{"compound": "Cu2O(100) model of the Cu native oxide, with 5.6 bridging OH sites per nm²", "system": "reaction [C6H6N]* + MoCl5 → Cl* + [C6H6N]MoCl4 at a full inhibitor layer of aniline (bound by aniline + OH* → C6H6N* + H2O; 4.2 per nm²), at a gas pressure of 10 Pa, in a 1.43 nm² simulation cell", "method": "transition-state theory on optB88-vdW//r2SCAN+rVV10", "remark": "not checked against measurements; a surface atom is drawn up, over an unknown barrier; from a constrained structure, not a true saddle; its electronic state is in doubt; with estimated vibrations", "log10 of the reaction probability per collision (400 °C)": -14.5}
{"compound": "gas-phase formation of the bare Pd⁺ ion via e⁻ + Pd(OAc) → Pd⁺ + OAc + 2e⁻", "method": "B2GP-PLYP-D3(BJ)//ωB97X-D3(BJ)", "remark": "not checked against measurements", "thermochemical threshold energy at 0 K [eV]": 11.10}
{"compound": "InGaZnO4", "space_group": "P2/m", "system": "vanadium (V, which isn't a vacancy) on Ga's site, with its cations ordered, in its lowest form at each charge", "method": "r2SCAN", "remark": "the supercell may bias an open shell's anisotropy; not checked against measurements", "lowest principal value of the elastic dipole (positive if it expands the crystal) (charge +1, Fermi level at the valence band top) [eV]": -0.6, "middle principal value of the elastic dipole (positive if it expands the crystal) (charge +1, Fermi level at the valence band top) [eV]": 1.3, "highest principal value of the elastic dipole (positive if it expands the crystal) (charge +1, Fermi level at the valence band top) [eV]": 6.7}
{"compound": "alpha-Ga2O3", "space_group": "R-3c, #167", "system": "P_{Ga} center, charge state q = 0", "method": "PBEsol", "on-site force constant of P (softest direction) [eV/Å²]": 20.5, "on-site force constant of P (intermediate direction) [eV/Å²]": 21.5, "on-site force constant of P (stiffest direction) [eV/Å²]": 21.5}
{"compound": "gaseous Cd(OH)2⁻", "system": "doublet, anion of: dihydroxocadmium", "method": "ωB97X-D3(BJ)", "Hirshfeld charge on the Cd atom [e]": 0.02, "Hirshfeld charge on each hydroxo ligand [e]": -0.51, "Hirshfeld spin population on the Cd atom": 0.75, "Hirshfeld spin population on each hydroxo ligand": 0.12}
{"compound": "Ta(NMe2)5 adsorbed on bare NiAl(110)", "system": "molecular adsorption, coverage 1.08 nm⁻²", "method": "r2SCAN+rVV10", "shortest nonbonded distance from adsorbate H to surface Ni [Å]": 2.75, "largest change in Ta-N bond length on adsorption [Å]": 0.020}
{"compound": "CH2NH2* dissociation to CH2NH* + H* at the (110) surface of molybdenum", "method": "optB88-vdW//rev-vdW-DF2", "remark": "the same calculation in rev-vdW-DF2 missed its lab check", "activation barrier from the adsorbed reactant [eV]": 0.94}
{"compound": "Si0.5Ge0.5(100)-(2×1), with one H on each dimer atom", "system": "band of the Ge-H stretch of GeH bonded to Ge and two Si (one mode per cell) at the reacting site after the step Si-H* + MoO2Cl2 → Si-MoO2Cl* + HCl, 1.2 nm² cell", "method": "PBEsol", "remark": "one random arrangement of the alloy; the product may have lower forms", "harmonic wavenumber [cm-1]": 2026}
{"compound": "α-quartz SiO2", "space_group": "P3221", "system": "N on O's site next to P on Si's site, charge +1, spin 1/2, about C1 symmetry, nucleus: O with 1 P at 1.53 Å and 1 Si at 1.68 Å, 2.67 Å from the atom with the most spin", "method": "r2SCAN on HSE06 geometries", "quadrupole coupling eQVzz/h of ¹⁷O [MHz]": -7.23, "net spin on the atom (in its Voronoi cell) [electrons]": 0.004}
{"compound": "gaseous NtBu⁻", "system": "doublet, anion of: tert-butylnitrene", "method": "ωB97X-D3(BJ)", "shortest C-H bond length [Å]": 1.103, "longest C-H bond length [Å]": 1.112, "shortest C-C bond length [Å]": 1.546, "longest C-C bond length [Å]": 1.562, "C-N bond length [Å]": 1.426}
{"compound": "reaction SiH3(NC4H8)(g) + e⁻ → SiH3⁻(g) + NC4H8(g)", "system": "ligand: pyrrolidino", "method": "CCSD(T)//ωB97X-D3(BJ)", "remark": "not checked against measurements", "thermochemical threshold energy at 0 K [eV]": 2.42}
{"compound": "a 6-atom Al cluster on monolayer WSe2", "system": "unreacted with the surface", "method": "rev-vdW-DF2", "remark": "the same calculation in r2SCAN+rVV10 missed its lab check; the program warned about an electronic state; the flat form isn't level", "energy of the heaped or upright form less the flat-lying form [eV]": -0.81}
{"compound": "2-atom bismuth cluster on the (111) surface of silicon, each top Si atom capped by one H", "system": "lowest-energy structure found, unreacted with the surface", "method": "PBEsol", "remark": "the same calculation in r2SCAN+rVV10 missed its lab check", "binding energy per atom against free atoms (positive if bound) [eV]": 1.60}
{"compound": "bare (0001) face of ruthenium", "system": "tricarbonyl(1,3-cyclohexadiene)ruthenium adsorbed on a full inhibitor layer of bis(dimethylamino)dimethylsilane (bound by SiMe2(NMe2)2 → SiC6H17N2* + ½ H2; 1.9 per nm²), less one molecule per cell,, 1.57 nm² supercell", "method": "transition-state theory on optB88-vdW//r2SCAN+rVV10", "remark": "not checked against measurements; with estimated vibrations", "Arrhenius activation energy of molecular desorption (250 °C) [eV]": 3.06, "log10 of the rate constant of molecular desorption in s⁻¹ (150 °C)": -15.6, "log10 of the rate constant of molecular desorption in s⁻¹ (250 °C)": -8.6, "log10 of the rate constant of molecular desorption in s⁻¹ (350 °C)": -3.9}
{"compound": "substrate-free HfO2 film with a thickness of 6 cation layers, cut parallel to the (001) plane of the polar Pca21 crystal", "system": "c is the polar axis, 1 O per 26 Å² exchanged for Cl on each surface (2 Cl per O), faces assigned from the as-cleaved polarization", "method": "PBEsol on r2SCAN+rVV10 geometries", "remark": "not checked against measurements; the film left that phase as it relaxed, and what it became depends on the search", "excess energy per surface area (mean of both faces, relative to the crystal and free HCl and H2O at 0 K) [J/m²]": 1.079, "energy relative to the bulk monoclinic (P21/c) phase and free HCl and H2O at 0 K [meV per cation]": 354.1, "vacuum level at the polarization's positive face minus that at its negative face [eV]": -0.09}
{"compound": "bare, unpassivated (0001) surface of the α polymorph of Al2O3", "system": "surface Al atom (bonded to 3 O, and to O of the adsorbate; 0.3 Å above the adsorbate-free surface's top heavy atom; one of 3 alike) beside intact adsorbed Ti(OiPr)4, surface coverage 0.73 nm⁻²", "method": "r2SCAN ΔSCF on r2SCAN+rVV10 geometries", "remark": "its lab check passed, but had no case like this", "core-level Al 2p3/2 binding-energy shift (relative to the substrate's own line) [eV]": -0.29, "initial-state part of the Al 2p3/2 shift (relative to the substrate's own line) [eV]": -0.50, "final-state (screening) part of the Al 2p3/2 shift (relative to the substrate's own line) [eV]": 0.21}
{"compound": "gas-phase reaction B(OtBu)3 + NH3 → B(NH2)(OtBu)2 + tBuOH", "method": "ωB97M-V//PBE0-D3(BJ)", "remark": "not checked against measurements", "reaction enthalpy at 298 K [kJ/mol]": 41.2, "Gibbs energy of reaction at 298 K and 1 bar [kJ/mol]": 26, "Gibbs energy of reaction at 500 K and 1 bar [kJ/mol]": 13, "Gibbs energy of reaction at 700 K and 1 bar [kJ/mol]": 0.0}
{"compound": "β-Si3N4(0001) functionalized with NH2 at 6.0/nm² and NH at 6.0/nm²", "system": "band of the C-H stretch of CH3 bonded to N (mixed with the antisymmetric C-H stretch of CH3 bonded to N; the 2nd highest in wavenumber of 3 such; 3 modes per cell) at the reacting site after the step N-H* + Hf(NMe2)4 → N-Hf(NMe2)3* + HNMe2, cell area 1.5 nm²", "method": "rev-vdW-DF2", "remark": "the product may have lower forms", "mean length of the stretching bonds [Å]": 1.112}
{"compound": "elementary step MoF6* + H* → MoF5* + HF* on β-Mo2N(001) with mixed Mo/N termination", "method": "RPBE//rev-vdW-DF2", "remark": "this method puts whole depositions too far uphill", "reaction energy (each species adsorbed separately) [eV]": -0.77}
{"compound": "polar Pca2_1 Hf0.5Zr0.5O2(001) slab between the (110) faces of two niobium electrodes shorted together", "system": "single-domain ordered-alloy slab with 8 cation planes, bcc niobium strained to fit it, atomically abrupt interfaces, polarization measured from the cubic fluorite structure", "method": "PBEsol on r2SCAN+rVV10 geometries", "remark": "the same calculation in r2SCAN+rVV10 missed its lab check; includes any change in the interface's bonding", "change in the electron barrier on polarization switching (pointing away from the electrode minus toward it) [eV]": 0.19}
{"compound": "rutile GeO2", "space_group": "P42/mnm", "system": "As on Ge's site next to a vacancy of O, in its lowest form at each charge", "method": "HSE06", "remark": "its two charges lie on unlike sites or axes; not checked against measurements", "transition level above the valence band top at a hydrostatic volume change of -1.5% (+1/-1) [eV]": 3.682, "transition level above the valence band top at a hydrostatic volume change of +1.5% (+1/-1) [eV]": 3.621, "transition level above the valence band top at -2% biaxial strain in the (001) plane (+1/-1) [eV]": 3.705, "transition level above the valence band top at +2% biaxial strain in the (001) plane (+1/-1) [eV]": 3.651, "transition level above the valence band top at -1% strain under uniaxial stress along [100] (+1/-1) [eV]": 3.659, "transition level above the valence band top at +1% strain under uniaxial stress along [100] (+1/-1) [eV]": 3.651}
{"compound": "neutral Ca atom interacting with a neutral V atom in vacuum", "system": "lowest electronic state found, relative to the separated-atom limit", "method": "scalar-relativistic CCSD(T)", "remark": "not checked against measurements", "interaction energy (0.7 Å apart) [eV]": 309.0, "interaction energy (0.8 Å apart) [eV]": 181.8, "interaction energy (0.9 Å apart) [eV]": 115.5, "interaction energy (1 Å apart) [eV]": 76.06, "interaction energy (1.1 Å apart) [eV]": 49.96, "interaction energy (1.3 Å apart) [eV]": 22.25}
{"compound": "near-interface Ge dangling bond backed by three Ge, SiO2 on Ge(001)", "system": "0.7 Å into the Ge from interface 1, total charge 0, reaction: Ge• + H2O → Ge-OH + H", "method": "HSE06", "remark": "one path at one site in one model; a route with other bond changes is lower; the released atom ends up bonded, not free; an end point may not be fully relaxed; more than one step, with one saddle converged; not checked against measurements", "energy of the transition state relative to the neutral dangling bond alone and H2O in the gas [eV]": 2.07}
{"compound": "gaseous AlMeCl", "system": "name: chloro(methyl)aluminium", "method": "binary-encounter-Bethe (BEB) theory on Hartree-Fock orbitals with an ωB97M-V threshold", "remark": "not checked against measurements", "total electron-impact ionization cross section at 50 eV [Å²]": 9.30, "total electron-impact ionization cross section at 70 eV [Å²]": 9.46, "total electron-impact ionization cross section at 100 eV [Å²]": 8.89, "total electron-impact ionization cross section at 200 eV [Å²]": 6.69, "total electron-impact ionization cross section at 500 eV [Å²]": 3.77, "total electron-impact ionization cross section at 1000 eV [Å²]": 2.24}